interstitial O near the interface of amorphous Al2O3 on amorphous In3GaZn2O8, 6.2 Å into the amorphous In3GaZn2O8 from interface 2, bonded to 1 In + 2 O at charge +2, bonded to 2 In + 1 Zn at charge -2; HSE06 (remark: one site in one model; not converged with the cell's size; this method missed its lab check); effective correlation energy U_eff at charge state +1: -0.07 eV
interstitial C near the interface of SiO2 on 4H-SiC(11-20), 0.7 Å into the 4H-SiC from interface 2, bonded to 1 C + 3 Si at charge +2, bonded to 1 C + 3 Si at charge -2; HISS (remark: one site in one model; includes a wider rearrangement of the stack; the defect moves or rebonds away from this site; not converged with the cell's size; the same calculation in HSE06 missed its lab check); effective correlation energy U_eff at charge state -1: -0.72 eV